Within hybrid DFT (HSE06), Li$_{4}$Cl$_{3}$Br (Pm$\bar{3}$m) is found to have a calculated largest energy gap near the Fermi level of 7.416 eV and a calculated electronic gap between occupied and empty levels of 7.416 eV.
Zr substituting for Ac in AcScO3 (Imma) (1 in 8) was studied in DFT-LDA (remark: doubtful: it includes the strain energy of another functional's geometry), where its substitutional energy equals 3.4 eV.
Se-site S in SrSeO$_{3}$ (Pnma) (substituted fraction x = 1/8) was studied in DSH, where its calculated largest energy gap near the Fermi level equals 6.726 eV and its calculated electronic gap between occupied and empty levels equals 6.726 eV.
Within AM05, O substituting for N (site 5 of 6) in BaWN3 (P1) (1 in 18) (remark: doubtful) is found to have a calculated largest energy gap near the Fermi level of 0.267 eV.
Measurements on undoped CuInS2 (I-42d) find a band gap of 1.53 eV (bulk). In-site Ge in CuAu-ordered CuInS$_{2}$ (substituted fraction x = 1/8) was studied in hybrid DFT (HSE06) (remark: doubtful: the moment doesn't fit the electron count, so bands are partly filled on this k-mesh), where its calculated largest energy gap near the Fermi level equals 0.380 eV, its calculated electronic gap between occupied and empty levels equals 0.000 eV, its net magnetic moment of the simulation cell (spin only) equals 0.750 Bohr magnetons and its maximum spin magnetic moment on a single atom equals 0.121 Bohr magnetons.
A (001)-oriented surface of Ir-Co compound IrCo (I4$_{1}$/amd) (3.7 Å thin film) was studied in HISS, where its density of electronic states g(E) within roughly 0.2 eV on either side of the Fermi level equals 0.398 states/eV per atom, its near-E$_{F}$ spin polarization equals -50.77 % and its maximum spin magnetic moment on a single atom equals 2.176 Bohr magnetons.
The (001) surface of V4Al5 (I4/mmm) (7.1 Å film) was studied in v2-sregTM, where its vacuum work function equals 4.5 eV.
F-site O in NaSrGaF$_{6}$ (sodium strontium gallium fluoride) (P312) (O doping level: 16.7%) was studied in DFT (PBEsol), where its net magnetic moment of the simulation cell (spin only) equals 1 Bohr magnetons and its maximum spin magnetic moment on a single atom equals 0.809 Bohr magnetons.